| Crystal | Space group | Case | Functional | Remark | Result |
|---|---|---|---|---|---|
| SnFCl | P4/nmm | - | hybrid DFT (HSE06) | - | calculated band gap 3.3 eV |
| BiK₃Se₄ | Cmmm | - | GAM | doubtful: it relaxed to a cell whose proportions differ from the given one's by over 8% | density of states within about 0.2 eV of the Fermi level 1.077 states/eV per atom |
| hexagonal perovskite Ta₄Ba₅O₁₅ | - | under uniaxial strain of -0.8% in the [11̄00] direction | DFT-PBEsol | - | calculated smallest direct gap 3.132 eV |
| LiYCl4 | C2/m | +1% uniaxial strain along [010] | rVV10 | - | energy relative to the unstrained cell 0.363 meV/atom; uniaxial stress, positive in tension 0.467 GPa |
| Al₄ZnCdO₈ | R3m | - | DFT (r2SCAN) | - | energy of formation -2.7 eV/atom |
| Ti2CoPb | F-43m | on the lattice of Ti2CoAl | DFT-PBEsol | - | net moment 0.7 μB/atom |
| PdAu7 | Fm-3m | - | PET-OMAD-S (machine-learned potential) | - | longitudinal speed of sound in a polycrystal 3.305 km/s; transverse speed of sound in a polycrystal 1.198 km/s; elastic Debye temperature 158.8 K |
| ordered Mg₀.₅Cd₀.₅O | Pmmn | - | DFT-PBEsol | doubtful | hole mass (harmonic mean over directions) 1.293 m_e |
| Nb₂CN | P3m1 | - | TPSS | - | calculated band gap 0.0 eV |
| ZnSiO₃ | C2/m | - | DFT (LDA) | - | mean electron mass 0.34 m_e |
| ScYCS | R3m | - | MS-PBEl | - | energy of formation -1.4 eV/atom |
| Ba₆SeSTe₄ | C2/m | - | optB88-vdW | - | calculated smallest direct gap 1.775 eV |
| Cu2GaScS4 | I-42m | on the lattice of Cu2GaAlS4 | N12-SX | - | calculated smallest direct gap 2.445 eV |
| L10 ZnPt | P4/mmm | - | DFT-PBEsol | - | density of states within about 0.4 eV of the Fermi level 0.215 states/eV per atom; highest zone-centre vibration of the computed cell 223.3 cm⁻¹ |
| SnMgCuAgTe₄ | I4̄ | under uniaxial strain of -2% in the [001] direction | evGW0@r²SCAN | - | calculated smallest direct gap 0.656 eV |
| AgMgAlTe3 | Cm | - | optB86b-vdW | doubtful: it includes the strain energy of another functional's geometry | energy of formation -0.5 eV/atom |
| SrAl2Te4 | P4/nbm | -3% biaxial strain in the (110) plane | DFT (r2SCAN) | - | calculated smallest direct gap 1.682 eV |
| Sb₂S₂Se | R3̄m | - | rev-vdW-DF2 | - | bulk modulus 37 GPa |
| MgAg2SiTe4 | I-42m | - | DFT-PBEsol | - | lowest optical phonon at the zone centre (negative if imaginary) 29.62 cm⁻¹ |
| Sn₄PdCo₂ | R3̄m | - | AM05 | - | density of states within about 0.2 eV of the Fermi level 0.606 states/eV per atom |
| TiHfN | P4/nmm | - | hybrid DFT (HSE06) | - | lowest optical phonon at the zone centre (negative if imaginary) 132.9 cm⁻¹ |
| Bi₃AuCo | P2₁/m | biaxially strained by +2% in the (001) plane | DFT-PBEsol | - | density of states within about 0.2 eV of the Fermi level 0.598 states/eV per atom; energy relative to the unstrained cell 5.456 meV/atom; mean in-plane stress, positive in tension 1.827 GPa |
| Sn₆STe₅ | P3̄m1 | - | MACE-MPA-0 (machine-learned potential) | - | bulk modulus 40 GPa |
| Sn₂AuSb | R3̄m | - | DFT (r2SCAN) | - | resistivity times mean free path, ρλ (along c) 10.42 10⁻¹⁶ Ω m² |